DFT results

| Formula | Space group | Functional | Remark | Enthalpy of mixing ΔH_mix from the P21 end members HfSiO₄ and GeSiO₄ [meV/atom] |
|---|---|---|---|---|
| HfGe₃Si₄O₁₆ | P1 | PBE0 | doubtful: it includes the strain energy of another functional's geometry | 7.674 |